* Hf₅Pd₃ (P4/mmm): DFT (PBEsol) formation energy -0.53 eV per atom
* TiCrC (R3m): r2SCAN meta-GGA formation energy -0.33 eV per atom
* Sn₃TiTe₈ (R3̄m): r²SCAN+D3(BJ) formation energy -0.28 eV per atom
* Hf₄AuSnN₂ (P6̄m2): optPBE-vdW (remark: doubtful: it includes the strain energy of another functional's geometry) formation energy -1.12 eV per atom
* TaSn₂ (I4/mcm): PET-OMat-S (machine-learned potential) formation energy 0.01 eV per atom
* Na₂CdSiSe₃S (Cm): PET-OMAD-S (machine-learned potential) formation energy -0.80 eV per atom
* TiV2Ir (F-43m): TM (remark: doubtful: it includes the strain energy of another functional's geometry) formation energy -0.48 eV per atom
* MoPO₄F (C2/c): WC (remark: doubtful: it includes the strain energy of another functional's geometry) formation energy -2.13 eV per atom
* Ag₂HgGeTeS₃ (P1): DFT-LDA (remark: doubtful: it includes the strain energy of another functional's geometry) formation energy -0.19 eV per atom
* SnC (C2/m): r2SCAN meta-GGA formation energy 0.76 eV per atom
* Cr₃Ru (P4/mmm): DFT (PBEsol) formation energy 0.08 eV per atom
* Cu2NiAsS4 (I-42m): r2SCAN meta-GGA formation energy -0.28 eV per atom
* Ca₆VS₈ (Fm3̄m): r2SCAN meta-GGA (remark: doubtful: it includes the strain energy of another functional's geometry) formation energy -2.09 eV per atom
* CaIrAlGa5 (P4mm): DFT (PBEsol) formation energy -0.35 eV per atom
* BeCdHg₂Te₄ (I4̄): HSE06 hybrid DFT formation energy -0.39 eV per atom
* Sr₂MgP₂ (Cmc2₁): PET-OMat-S (machine-learned potential) formation energy -1.04 eV per atom
* ScTe₂ (Immm): DFT (PBEsol) formation energy -1.03 eV per atom
* Cd₂GeAs₄ (Pnma): SevenNet-l3i5 (machine-learned potential) formation energy -0.10 eV per atom
* Mg₃Sc₄Al (P4/mmm): DFT (PBEsol) formation energy -0.14 eV per atom
* Ag₈As (I4/mmm): HSE06 hybrid DFT (remark: doubtful: it includes the strain energy of another functional's geometry) formation energy 0.04 eV per atom
* SnSi8C (R3m): DFT-LDA (remark: doubtful: it includes the strain energy of another functional's geometry) formation energy 0.30 eV per atom
* ordered Zn₀.₅Cd₀.₅S₀.₇₅Se₀.₂₅ (Pmm2): WC formation energy -0.68 eV per atom
* Ba2Ti2PN3 (Imma): MACE-MPA-0 (machine-learned potential) formation energy -1.15 eV per atom
* Ti₄CoZn₃ (P4/mmm): HSE06 hybrid DFT (remark: doubtful: it includes the strain energy of another functional's geometry) formation energy -0.11 eV per atom